First-principles data

TiSi3O8 in P3, S at the O position (site 3 of 4), 1 of 24 replaced by GGA-PBEsol → substitution energy 3.37 eV
tetragonal SrTiO3 in I4/mcm, Zr substituting for Sr, 1 in 8 by r²SCAN (remark: doubtful) → substitution energy 2.40 eV